With TM, we obtain for Nb$_3$ZnIn$_2$ [P4/mmm, No. 123] (at 3 GPa) (remark: doubtful) a density of states within about 0.2 eV of the Fermi level of 0.426 states/eV per atom.